Simulation summary

With DFT (r2SCAN), we obtain for GaAlBP3 in Cm a formation enthalpy of -0.43 eV/atom.
Calculations on Ti6IrS2 in P-62m with DFT (PBEsol) yield a formation enthalpy of -0.92 eV/atom.
Calculations on YZnGa in Imm2 with DFT (PBEsol) yield a formation enthalpy of -0.60 eV/atom.
With DFT (PBEsol), we obtain for Li2SiTeO6 in R3 a formation enthalpy of -1.97 eV/atom.
With DFT (r2SCAN), we obtain for Mg2Sn2PAs3 in Pm a formation enthalpy of -0.38 eV/atom.
With hybrid DFT (HSE06), we obtain for cubic double perovskite Ba2MgWO6 a formation enthalpy of -2.83 eV/atom.
With SCAN+rVV10, we obtain for Ni2CuSb in P4/mmm a formation enthalpy of -0.05 eV/atom.
Calculations on PtZr2Se3Te2S in Cm with HSE06+D3(BJ) (remark: doubtful: it includes the strain energy of another functional's geometry) yield a formation enthalpy of -1.01 eV/atom.
With DFT (PBEsol), we obtain for Sc5Co4Pb in P4/mmm a formation enthalpy of -0.37 eV/atom.
With DFT (PBEsol), we obtain for ordered Sn0.25Ge0.125Si0.625 in Ima2 a formation enthalpy of 0.12 eV/atom.
With PET-OMat-S (machine-learned potential), we obtain for Ti2TaC in P6_3/mmc a formation enthalpy of -0.43 eV/atom.
With SOGGA, we obtain for NbWCu2Al4 in C222 (C222 order) (remark: doubtful: it includes the strain energy of another functional's geometry) a formation enthalpy of -0.08 eV/atom.
Calculations on Ga3Al2P4Sb in R3m with DFT (PBEsol) yield a formation enthalpy of -0.36 eV/atom.
With DFT (PBEsol), we obtain for WIr2Co in Cmcm a formation enthalpy of -0.29 eV/atom.
With SevenNet-l3i5 (machine-learned potential), we obtain for SrLaCd2Si2 in Pmma a formation enthalpy of -0.43 eV/atom.
Calculations on NpSbTe in P4/nmm with DFT-LDA yield a formation enthalpy of -0.35 eV/atom.
With DFT-LDA, we obtain for Cu5Al4 in I4/mmm (remark: doubtful: it includes the strain energy of another functional's geometry) a formation enthalpy of -0.16 eV/atom.
With MACE-MPA-0 (machine-learned potential), we obtain for Zr4FeCu3 in Pmmm a formation enthalpy of -0.14 eV/atom.
With DFT-LDA, we obtain for UPt5Al2 in I4/mmm a formation enthalpy of -0.80 eV/atom.
In the lab, GaS (hexagonal, P63/mmc) shows a formation enthalpy of -1.084 eV/atom (298 K). Calculations on GaS in P6_3/mmc (hexagonal wurtzite as starting point) with PET-OMat-S (machine-learned potential) yield a formation enthalpy of -0.34 eV/atom.
With PET-OMat-S (machine-learned potential), we obtain for CoBiS3 in C2/m (remark: doubtful: it includes the strain energy of another functional's geometry) a formation enthalpy of -0.25 eV/atom.
With MS2, we obtain for Al6TeO12 in R-3 (remark: doubtful: it includes the strain energy of another functional's geometry) a formation enthalpy of -2.73 eV/atom.
With DFT (r2SCAN), we obtain for MgIr2Al2 in Pmmn a formation enthalpy of -0.68 eV/atom.
With PET-MAD-S 1.6+D3(BJ) (machine-learned potential), we obtain for C5H5FIN in P2_1/m (remark: doubtful: it relaxed to a cell whose proportions differ from the given one's by over 8%) a formation enthalpy of -0.27 eV/atom.